SiO$_2$ (space group I$\bar{4}$2d), +1% uniaxial strain parallel to [110] by BKS (force field) (remark: doubtful) -> strain energy 0.430 meV per atom, applied uniaxial stress (σ > 0 for tension) 0.831 GPa
SrBi2O4 (space group R-3m), +1.5% uniaxial strain along [11-20] by CHGNet 0.3.0+D3(BJ) (machine-learned potential) -> strain energy 0.310 meV per atom, applied uniaxial stress (σ > 0 for tension) 0.292 GPa
Zn$_6$TiO$_8$ (space group Fm$\bar{3}$m), uniaxial ε_[111] = +1.5%, ε$_⊥$ = 0 by WC -> strain energy 1.705 meV per atom, applied uniaxial stress (σ > 0 for tension) 3.719 GPa
InSiTe$_3$ (space group P$\bar{3}$1m), (0001) biaxial strain, ε = +0.8% by rVV10 -> strain energy 1.054 meV per atom, mean in-plane stress (negative in compression) 0.648 GPa